Computed values

formula & space group & case & theory & result & measured \\
\hline
OsNF2 & Cc & - & DFT (r2SCAN) & volume per atom 13.0 A^3/atom & - \\
Lu3Co4Al5 & Pm & - & DFT (r2SCAN) & ρ 7.83 g/cm3; energy of cohesion 4.51 eV atom⁻¹; Fermi-level density of states 0.601 per eV per atom & - \\
BaHgGe & P6_3/mmc & - & DFT (r2SCAN) & volume per atom 30.4 A^3/atom & - \\
Mn6IrGa & P-6m2 & - & DFT (r2SCAN) & volume per atom 14.3 A^3/atom & - \\
C14 YRu2 & - & - & DFT (r2SCAN) & formation energy from the elements -0.31 eV atom⁻¹ & - \\
Rb2UF6 & Cmcm & - & DFT (r2SCAN) & ρ 5.46 g/cm3; energy above the convex hull of competing phases 9 meV atom⁻¹; energy of cohesion 5.00 eV atom⁻¹ & - \\
TbTaB4 & P6/mmm & - & DFT (PBE) & volume per atom 10.4 A^3/atom & - \\
H2SCl2O4 & Cm & - & PBE+D3 & magnetic moment per atom 0.00 Bohr magnetons per atom & - \\
Sr2Pt & Pca2_1 & - & DFT (PBE) & formation energy from the elements -0.67 eV atom⁻¹ & - \\
Na7Mn2Cl8F3 & R-3m & - & r2SCAN+U & computed direct band gap 4.12 eV & - \\
CsMgSb & P6_3/mmc & - & HSEsol & computed band gap 1.43 eV & - \\
lithium beryllium phosphate (LiBePO4) & R3 & - & hybrid DFT (HSE06) & computed direct band gap 8.40 eV; ρ 2.70 g/cm3 & - \\
YbNiBeSi2 & I-4m2 & - & DFT (r2SCAN) & modulus of rigidity 77 GPa; E 189 GPa & - \\
scheelite-type silver periodate & - & - & r2SCAN+rVV10 & ρ 5.99 g/cm3; energy above the convex hull of competing phases 141 meV atom⁻¹; energy of cohesion 2.85 eV atom⁻¹ & density = 5.57 g/cm³ \\
FeS2O6F2 & P1 & - & r2SCAN+U & maximum atomic magnetic moment μ_max 3.50 μB; magnetic polarization J 0.00 T; magnetic energy difference ΔE = E_other − E_FM (lowest-energy other order) -2 meV per magnetic atom & - \\
Cs2LiScI6 & Fm-3m & - & DFT (r2SCAN) & volume per atom 41.0 A^3/atom & - \\
BaZn(SeO3)2 & P2_12_12_1 & - & r2SCANh & magnetic moment per atom 0.00 Bohr magnetons per atom & - \\
Ba2La3As4 & R-3m & ion: As, by: vacancy, directions: 1 & a learned potential (on structures that it relaxed and DFT didn't) & vacancy-mediated As migration barrier (MLIP) 1.49 eV & - \\
TiReSi4 & P6_222 & - & DFT (r2SCAN) & volume per atom 13.2 A^3/atom & - \\
Cs2SrPbI6 & P4/mmm & - & HSEsol & computed band gap 2.32 eV & - \\
ordered ZrI0.5Br1.5 & Pm & - & r2SCAN+rVV10 & formation energy from the elements -1.36 eV atom⁻¹ & - \\
orthorhombic yttrium orthoferrite & - & - & r2SCAN+U & formation energy from the elements -2.87 eV atom⁻¹ & - \\
CrRu & Pm-3m & - & DFT (r2SCAN) & computed band gap 0.00 eV & - \\
MgFe3O6 & R3 & - & r2SCAN+U & volume per atom 10.1 A^3/atom & - \\